Computed values

According to r2SCAN molecular dynamics, the recoil ejection of Cl from the surface of Si(111), with one H on each top Si atom, then modified (H replaced by Cl: 2.6 per nm²) (kick along the outward normal to the Cl atom, which has 1 Cl-Si bond to the surface and is outermost, 1.15 nm² cell at 0 K, one trajectory after a recoil of 4.929 eV) has a gain in potential energy (at 10.27 fs) of 0.94 eV, a gain in potential energy (at 22.81 fs) of 2.14 eV, a gain in potential energy (at 38.21 fs) of 3.12 eV, a gain in potential energy (at 55.81 fs) of 3.78 eV and a gain in potential energy (at 80.01 fs) of 4.12 eV.